Simulation summary

compound	space group	system	method	remark	result
GeBiSbTe4	Cm	-1.2% biaxial strain parallel to (100)	rev-vdW-DF2	-	strain energy 2.300 meV per atom; avg. in-plane stress (+ = tension) -0.880 GPa
A15 AuZr3	-	-1.5% biaxial strain parallel to (111)	r2SCAN	doubtful	strain energy 4.991 meV per atom
Ir2Ta	Cmmm	-4.5% uniaxial deformation along [100]	PET-OMat-S (machine-learned potential)	-	strain energy 29.41 meV per atom; tension-positive uniaxial stress -13.62 GPa
InPt4La2Si3	P-4m2	+1% biaxial strain parallel to (001)	MACE-MPA-0 (machine-learned potential)	-	strain energy 1.268 meV per atom; avg. in-plane stress (+ = tension) 1.034 GPa
AlGa4BAs6	P3m1	-2% biaxial strain parallel to (11-20)	r2SCAN	-	strain energy 9.437 meV per atom; avg. in-plane stress (+ = tension) -3.646 GPa
ordered Mg0.2Cd0.4Hg0.4Te	I-4m2	-1% uniaxial deformation along [001]	PET-MAD-S 1.6 (machine-learned potential)	-	strain energy 0.168 meV per atom; tension-positive uniaxial stress -0.147 GPa
Ga3Nb4	P6/mmm	+0.5% uniaxial deformation along [1-100]	PET-OMAD-S (machine-learned potential)	-	strain energy 0.211 meV per atom; tension-positive uniaxial stress 0.857 GPa
CdMgGe	F-43m	uniaxial ε_[111] = +2.25%, ε⊥ = 0	MS0	-	strain energy 2.369 meV per atom; tension-positive uniaxial stress 1.663 GPa
TiIrCuIn	F-43m	+0.8% biaxial strain in the (111) plane	MACE-MPA-0 (machine-learned potential)	-	strain energy 1.544 meV per atom; avg. in-plane stress (+ = tension) 1.954 GPa
MnRu2Ga	R-3m	+1.5% biaxial strain in the (10-10) plane, other dimensions held	PET-OMat-S (machine-learned potential)	-	strain energy 9.028 meV per atom; avg. in-plane stress (+ = tension) 6.941 GPa
Ir3RuO8	Immm	+3% uniaxial strain along [100]	r2SCAN	doubtful	strain energy 15.26 meV per atom
ZrScP2	R-3m	uniaxial ε_[0001] = +2.4%, ε⊥ = 0	PET-MAD-S 1.6 (machine-learned potential)	-	strain energy 5.191 meV per atom; tension-positive uniaxial stress 3.705 GPa
TiSiC2	P6_3mc	uniaxial ε_[11-20] = +1.5%, ε⊥ = 0	r2SCAN	-	strain energy 2.761 meV per atom; tension-positive uniaxial stress 5.101 GPa
Ga2Co4TaMg	P4/mmm	+2.25% uniaxial deformation along [110]	SevenNet-0 (machine-learned potential)	-	strain energy 1.163 meV per atom; tension-positive uniaxial stress 1.242 GPa
TiNbSi4	C2/m	-1.5% biaxial strain in the (001) plane	MACE-MPA-0 (machine-learned potential)	-	strain energy 5.066 meV per atom; avg. in-plane stress (+ = tension) -3.719 GPa
SnPb4S4Te	I4mm	-0.5% uniaxial deformation along [100]	PBEsol	-	strain energy 0.123 meV per atom; tension-positive uniaxial stress -0.264 GPa
CuCo3Se4S4	C2/m	[010], [100] shear strain component = +4.5%	PET-MAD-S 1.6 (machine-learned potential)	-	strain energy 2.749 meV per atom; σ_shear 1.121 GPa
Pd2ZrBaSb2	P-3m1	-1.5% biaxial strain parallel to (0001)	MACE-MPA-0 (machine-learned potential)	-	strain energy 5.129 meV per atom; avg. in-plane stress (+ = tension) -2.220 GPa
K2GeF6	P-3m1	-1.2% biaxial strain parallel to (0001)	PBEsol	-	strain energy 1.493 meV per atom; avg. in-plane stress (+ = tension) -0.949 GPa
Mg2GeSe4	Fd-3m	+1.5% biaxial strain in the (001) plane, other dimensions held	PET-OMat-S (machine-learned potential)	-	strain energy 3.639 meV per atom; avg. in-plane stress (+ = tension) 1.560 GPa
ordered In0.5Ga0.5As	P3m1	+1.6% biaxial strain parallel to (10-10)	PBEsol	-	strain energy 4.483 meV per atom; avg. in-plane stress (+ = tension) 1.842 GPa
Sn6CuAu3Ni2	P-31m	+1% biaxial strain parallel to (0001)	MACE-MPA-0 (machine-learned potential)	-	strain energy 1.828 meV per atom; avg. in-plane stress (+ = tension) 1.401 GPa
CaZnO2	Pmmn	+1.2% biaxial strain in the (001) plane	PBEsol	-	strain energy 2.591 meV per atom; avg. in-plane stress (+ = tension) 3.213 GPa
Mg2GeO4	I-42d	+1.5% biaxial strain parallel to (001)	PET-MAD-S 1.6 (machine-learned potential)	-	strain energy 2.283 meV per atom; avg. in-plane stress (+ = tension) 1.917 GPa